[PBE+D3(BJ)] Al5InP4As2 (Cm) (remark: doubtful: it includes the strain energy of another functional's geometry): energy of mixing from In3P2As and Al3P2As in the Cm structure = 18.90 meV/atom
[PBE+D3(BJ)+SOC] AlIn2P2As (Cm) (remark: doubtful: it includes the strain energy of another functional's geometry): energy of mixing from In3P2As and Al3P2As in the Cm structure = 12.63 meV/atom